Simulation summary

WMo [R3, rhombohedral] by r²SCAN → density of states within about 0.2 eV of the Fermi level 0.423 states/eV per atom
Cu2InAlO4 [P2/m, monoclinic] by LDA → hole mass (harmonic mean over directions) 1.090 m_e
InAl2As3 [Imm2, orthorhombic] by GGA-PBEsol → density 4.444 g/cm³, mean distance to the nearest neighbour 2.481 Å, lattice constant a 4.110 Å, lattice constant b 12.32 Å, lattice constant c 5.809 Å, mean distance from the As site to its 4 nearest neighbours 2.518 Å
wurtzite AlSb, -4.5% biaxial strain in the (0001) plane by HSE06@PBE → theoretical band gap 1.2 eV; vs observed: unstrained AlSb (cubic, F-43m): band gap = 1.62 eV (298 K)
RhCoAu2 [C2/m, monoclinic] by GGA-PBEsol → mean distance from the Au site to its 12 nearest neighbours 2.752 Å
Mg5ZnO6 [Cmmm, orthorhombic], at 12 GPa by GGA-PBEsol → lattice constant a 4.133 Å, lattice constant b 12.40 Å, lattice constant c 4.132 Å, density 4.436 g/cm³, mean distance to the nearest neighbour 2.057 Å, shortest distance from Mg to its first shell of neighbours 2.046 Å
CdHg4S5 [R3m, rhombohedral] by PET-MAD-S 1.6 (machine-learned potential) → volume 26 Å³/atom
MgNiZn8O10 [Cm] by PBE+U → net magnetic moment 0.1 μB/atom
Zr2GeO6 [Immm, orthorhombic] by PBE0@PBE → theoretical band gap 2.9 eV
Sr2HfPbO6 [Fm-3m, cubic], on the lattice of Sr2TiPbO6 by LAK → hole mass (harmonic mean over directions) 1.234 m_e
InGaPAs [P-4m2, tetragonal], +0.75% biaxial strain in the (001) plane by LDA → hole mass (harmonic mean over directions) 0.064 m_e, energy relative to the unstrained cell 0.858 meV/atom, mean in-plane stress, positive in tension 0.776 GPa
CaMg2PBi [P3m1, trigonal], +3.6% biaxial strain in the (11-20) plane by MACE-MPA-0+D3(BJ) (machine-learned potential) (remark: without LO-TO splitting) → highest zone-center phonon frequency 285 cm-1